tetragonal AgCuIn2Pd2Zr2 (P-4m2)
functional: DFT (r2SCAN)
ρa(300 K): 33 μΩ·cm
resistivity ρc at T = 300 K: 36 μΩ·cm

orthorhombic ordered Ba0.5Sr0.5Si2 (Pnma)
functional: DFT (r2SCAN)
frequency of the highest phonon mode: 507 cm⁻¹
arithmetic mean of the phonon frequencies: 193 cm⁻¹
θD (from mean phonon frequency): 370 K
widest gap in the phonon density of states: 120 cm⁻¹
zero-point vibrational energy: 35.9 meV/atom
constant-volume specific heat capacity at 298 K: 0.402 kJ/(kg K)

rhombohedral LiO6RuSr3 (R-3c)
functional: DFT (r2SCAN)
frequency of the highest phonon mode: 679 cm⁻¹
arithmetic mean of the phonon frequencies: 296 cm⁻¹
θD (from mean phonon frequency): 569 K
widest gap in the phonon density of states: 63 cm⁻¹
zero-point vibrational energy: 55.1 meV/atom
constant-volume specific heat capacity at 298 K: 0.484 kJ/(kg K)

hexagonal BaGa4O7 (P63/m)
functional: DFT (r2SCAN)
energy above the convex hull: 0.0 meV/atom
cohesive energy: 5.09 eV atom⁻¹
theoretical density: 5.73 g/cc

orthorhombic AlCa2ScSe5 (Cmc21)
functional: DFT (r2SCAN)
electronic contribution to the dielectric constant: 6.29
lattice contribution to the permittivity ε_latt: 10.9
refraction index: 2.51
linear birefringence: 0.067
reflectance in the transparent region below the gap: 0.185
αe: 33.2 Å³ per formula unit

monoclinic BaInLaS4 (P21/m)
functional: r2SCAN and r2SCAN+rVV10
remark: has imaginary modes
electronic contribution to the dielectric constant: 5.31
refraction index: 2.31
linear birefringence: 0.097
reflectance in the transparent region below the gap: 0.156
αe: 27.0 Å³ per formula unit
highest longitudinal-optic (LO) polar mode frequency: 381 cm⁻¹

rhombohedral MnNiO6Ti2 (R3)
functional: r2SCAN+U and HSE06
remark: signs depend on the cell's orientation
e11: -0.26 C m⁻²
e14: 0.02 C m⁻²
e15: -0.15 C m⁻²
e22: 0.02 C m⁻²
e31: -0.09 C m⁻²
e33: 0.31 C m⁻²

orthorhombic Cu2O3 (Cmmm)
functional: DFT (r2SCAN)
average phonon frequency of the Cu atoms: 252 cm⁻¹
average phonon frequency of the O atoms: 436 cm⁻¹